DFT results

Q: What does LDA give for a rutile (001) TiO2/SiO2 SL (3 and 3 cation planes in turn, stress-free, space group Amm2, the ideal rutile cell's axes a ≤ b) (remark: the same calculation in PBEsol on the r2SCAN+rVV10 structure missed its lab check)?
A: The optical permittivity along a is 5.39, the optical permittivity along b is 5.39 and the optical permittivity along c is 5.87.

Task: estimate the PBEsol result for a rutile (100) TiO2/ZrO2 SL (1 and 1 cation planes in turn, stress-free, space group Cmc21, the ideal rutile cell's axes) (remark: the same calculation in PBEsol on the r2SCAN+rVV10 structure missed its lab check).
Answer: optical permittivity along a 5.70, optical permittivity along b 5.70 and optical permittivity along c 6.06

Task: estimate the PBEsol result for (In, Li) co-doped anatase TiO2 (1 In_Ti + 1 Li_i in 8 f.u.) (lowest arrangement found, stress-free, space group Cm, the ideal anatase cell's axes a ≤ b) (remark: the same calculation in PBEsol on the r2SCAN+rVV10 structure missed its lab check).
Answer: optical permittivity along a 6.25, optical permittivity along b 6.21 and optical permittivity along c 5.82

Q: What does PBEsol give for the anatase polymorph of TiO2 with 1 O-site vacancy and substitution of 2 Ti by Nd per 16 formula units (lowest arrangement found, stress-free, space group P1, the ideal anatase cell's axes a ≤ b) (remark: the same calculation in PBEsol on the r2SCAN+rVV10 structure missed its lab check)?
A: The optical permittivity along a is 5.80, the optical permittivity along b is 6.06 and the optical permittivity along c is 5.50.

Task: estimate the PBEsol result for C-substituted perovskite SrTiO3 (1 C on Ti sites per 4 formula units) (stress-free, space group P1, pseudocubic axes a ≤ b ≤ c) (remark: the same calculation in PBEsol on the r2SCAN+rVV10 structure missed its lab check).
Answer: optical permittivity along a 4.62, optical permittivity along b 4.72 and optical permittivity along c 4.79

Task: estimate the PBEsol on r²SCAN+rVV10 geometries result for LaScO3 crystallized in a perovskite lattice ((001) film at -2% biaxial strain, space group P21/m, pseudocubic axes a ≤ b) (remark: this method missed its lab check).
Answer: optical permittivity along a 5.15, optical permittivity along b 5.01 and optical permittivity along c 5.15

Q: What does r²SCAN+rVV10 give for perovskite SrTiO3 ((111) film clamped to the lattice of SrRuO3, space group Cc, pseudocubic axes a ≤ b ≤ c) (remark: not checked against measurements; from finite fields, so perhaps 2-3% low)?
A: The optical permittivity along a is 5.50, the optical permittivity along b is 5.53 and the optical permittivity along c is 5.53.

Task: estimate the PBEsol on r²SCAN+rVV10 geometries result for a rutile (110) TiO2/SnO2 SL (2 and 1 cation planes in turn, stress-free, space group P2/m, the ideal rutile cell's axes a ≤ b) (remark: this method missed its lab check; the rutile cell can't hold a distortion that may lower it).
Answer: optical permittivity along a 5.70, optical permittivity along b 5.63 and optical permittivity along c 6.99